Computed values

| Compound | Symmetry | Case | Functional | Remark | Result |
|---|---|---|---|---|---|
| monoclinic CaMoO$_5$Si | C2/c, #15 | In substitutional on Si, 1-in-4 replacement | PBEsol | - | cell spin magnetic moment 7 μ_B; max. atomic spin moment m$_s$ 1.051 μ_B |
| monoclinic BeP$_2$ | C2/c, #15 | vanadium substitutional on P (site 1 of 5), 1-in-16 replacement | r2SCAN | - | cell spin magnetic moment 4 μ_B; max. atomic spin moment m$_s$ 2.634 μ_B |
| tetragonal MnSb$_2$Yb | P4/nmm, #129 | neutral Mn-on-Sb antisite defect (4-fold site), 32 atoms per supercell | HSE06 | 4f levels left out | cell spin magnetic moment 4 μ_B; max. atomic spin moment m$_s$ 4.068 μ_B; calculated HOMO-LUMO gap 0.000 eV |
| scheelite-type O$_4$ScV | I4$_1$/a, #88 | Sn substitutional on vanadium, 1-in-10 replacement | r2SCAN | - | cell spin magnetic moment 1 μ_B; max. atomic spin moment m$_s$ 0.087 μ_B |
| cubic Mg$_6$O$_8$Sn | Fm$\bar{3}$m, #225 | Ag substitutional on Mg, 1-in-24 replacement | r2SCAN+rVV10 | - | cell spin magnetic moment 1 μ_B; max. atomic spin moment m$_s$ 0.473 μ_B |
| monoclinic BeS$_4$Te$_3$Zn$_6$ | Cm, #8 | Cu substitutional on Zn (site 3 of 6), 1-in-12 replacement | LDA | doubtful | cell spin magnetic moment 0.009 μ_B; max. atomic spin moment m$_s$ 0.001 μ_B |
| shcherbinaite (O$_5$V$_2$) | - | Cu substitutional on vanadium, 1-in-8 replacement | r2SCAN+rVV10 | - | cell spin magnetic moment 2.002 μ_B; max. atomic spin moment m$_s$ 1.369 μ_B |
| ZrGeO4 | I41/a | V substituting for Zr, 1 in 8 | r2SCAN+D3(BJ) | - | cell spin magnetic moment 1 μ_B; max. atomic spin moment m$_s$ 0.972 μ_B |
| tetragonal Lu$_2$MnSe$_4$ | I4$_1$/amd, #141 | Zr substitutional on Lu, 1-in-8 replacement | r2SCAN | doubtful: the moment doesn't fit the electron count, so bands are partly filled on this k-mesh | cell spin magnetic moment 20.67 μ_B; max. atomic spin moment m$_s$ 4.377 μ_B |
| Hf4S2Se5Te | Pm | neutral Te vacancy, 48-atom cell | r2SCAN+D3(BJ)-ATM | doubtful: the moment doesn't fit the electron count, so bands are partly filled on this k-mesh | cell spin magnetic moment 0.746 μ_B; max. atomic spin moment m$_s$ 0.078 μ_B |
| zinc-blende CdS | F$\bar{4}$3m, #216 | Ir substitutional on Cd, 1-in-16 replacement | PBEsol | - | cell spin magnetic moment 2.999 μ_B; max. atomic spin moment m$_s$ 1.309 μ_B |
| CaTiF6 | C2/m | Lu substituting for Ca, 1 in 4 | WC | - | cell spin magnetic moment 1 μ_B; max. atomic spin moment m$_s$ 0.315 μ_B |
| wolframite InTaO4 | P2/c | Pt substituting for In, 25% Pt | r2SCAN+D3(BJ)-ATM | - | cell spin magnetic moment 1 μ_B; max. atomic spin moment m$_s$ 0.572 μ_B |
| NaRhS2 | R-3m | neutral Rh-on-S antisite, 28-atom cell | PBEsol | - | cell spin magnetic moment 1 μ_B; max. atomic spin moment m$_s$ 0.547 μ_B |
| rhombohedral Al$_6$As$_3$InP$_4$ | R3m, #160 | neutral P vacancy defect (site 1 of 4), 42 atoms per supercell | N12 | doubtful | cell spin magnetic moment 0.377 μ_B; max. atomic spin moment m$_s$ 0.018 μ_B |
| Ca2CoCuN2 | Pmmm | Ir substituting for Co, 1 in 4 | r2SCAN+rVV10 | - | cell spin magnetic moment 0.029 μ_B; max. atomic spin moment m$_s$ 1.522 μ_B |